Calculated properties

| crystal | symmetry | method | volume per atom [Å^3/atom] |
|---|---|---|---|
| O6Pb2SnTi | P4/mmm | LDA | 12.5 |